First-principles data

monoclinic K2ErYTe4 in P2/m, no. 10 by r²SCAN+rVV10 → electron density-of-states effective mass 1.1 m₀, conduction-band effective DOS at room temperature 2.9e+19 cm⁻³, splitting between the lowest and second-lowest conduction bands 0.01 eV, hole effective mass mh* 0.52 m₀, mh* (DOS) 1.0 m₀, Nv at room temperature 2.5e+19 cm⁻³